HSE06 gives a (11-20) film of MgCN2 (about 8 Å thick, with Cd for the outermost Mg) a valence band maximum below the vacuum level of 5.62 eV.